Simulation summary

LaAl12 (space group I4/mmm) by r²SCAN => net magnetic moment μ 0.00 Bohr magnetons per atom
HfZnAl2 (space group P4/mmm) by r²SCAN => volume per atom 16.3 Å³ per atom